Simulation summary

amorphous Ga-Zn oxide (Ga:Zn = 1:5), Zn atom (bonded to 4 O at 1.93 to 2.10 Å), defect-free, quenched sample 4 by LAK on r²SCAN geometries (remark: such values missed their lab check; a learned potential made the glass) → C_Q(⁶⁷Zn) 11.7 MHz
a-InGaZnO (In:Ga:Zn = 2:1:3), Zn atom (bonded to 4 O at 1.92 to 1.98 Å), quenched structure 4, no defects by r²SCAN with semicore states (remark: such values missed their lab check; a learned potential made the glass) → C_Q(⁶⁷Zn) -20.2 MHz